Calculated properties

tetragonal (P42/nmc) ZrO2 with Sn on 6.25% of the cation sites (clamped to the polar phase's (001) plane at -2% biaxial strain, in its own lowest orientation, one quasi-random Zr30Sn2O64 cell) was studied in r²SCAN+rVV10, where its mean Born charge of tin equals 4.44 e, its mean Born charge of zirconium equals 5.43 e and its mean Born charge of oxygen equals -2.68 e.